Computed values

## gallium mononitride, oxygen-vacancy pair (ON–VGa), charge -1, spin 1/2, about C1 symmetry, nucleus: Ga with 4 N at 1.92 to 1.95 Å, 1.92 Å from the atom with the most spin
DD-PBE0 on HSE06 geometries results
⁶⁹Ga quadrupole coupling constant: 11.0 MHz
net unpaired spin inside the atomic Voronoi polyhedron: -0.004 electrons